Crystal, Space group, Case, Functional, Energy relative to the unstrained cell [meV/atom], "Uniaxial stress, positive in tension [GPa]"
ordered Ge0.25Si0.75, R3m, +2.4% uniaxial strain along [0001], Tersoff (force field), 6.036, 3.881